{"formula": "AlSb", "sg": "F-43m", "case": "recoiling Al atom, bonded to 4 Sb, 144-atom cell at 0 K, kicked about 3° off [100], 53° from pointing at a bonded neighbour, on a line that passes 2.0 Å from the Sb atom 4.7 Å ahead, one trajectory after a recoil of 14.3 eV", "xc": "RPBE on r2SCAN geometries", "remark": "not checked against measurements", "potential energy over the perfect crystal's (at the trajectory's highest frame) [eV]": 10.58}